Simulation summary

## aqueous cleavage of the Si-As bond of SiH2(OH)-AsH2 (a cluster model of arsenic-doped silicon) by HF, 3 further explicit waters, etchant at 1 mol/L, associative path
PBE0-D3(BJ)/SMD//B3LYP-D4 results
remark: this method missed its lab check
Gibbs energy barrier at 25 °C (largest rise from the reactants or any minimum reached first): 55.1 kJ/mol
log10 of the Eyring rate per bond in s⁻¹ (25 °C, 1 mol/L of etchant): 3.1

## Ge–O bond-breaking reaction between the F⁻ ion and GeH₃-OH under aqueous conditions, 3 further explicit waters, etchant at 1 mol/L, associative path
ωB97M-V/SMD//B3LYP-D4 results
remark: this method missed its lab check; rough, as its top isn't a saddle
Gibbs energy barrier at 25 °C (largest rise from the reactants or any minimum reached first): 85.1 kJ/mol
log10 of the Eyring rate per bond in s⁻¹ (25 °C, 1 mol/L of etchant): -2.1
log10 of the second-order Eyring rate constant per bond in L mol⁻¹ s⁻¹ (25 °C, dilute limit): -2.1